compound; symmetry; case; functional; distance from the Mn atom to its nearest neighbour, Sb (charge 0) [Å]; displacement of the Mn atom from the lattice site (charge 0) [Å]; distance from the Mn atom to its nearest neighbour, Sb (charge -1) [Å]; displacement of the Mn atom from the lattice site (charge -1) [Å]
AlGaSb2; P-4m2, No. 115; Mn-on-Ga substitution, ordered alloy; r²SCAN+rVV10; 2.66; 0.02; 2.68; 0.02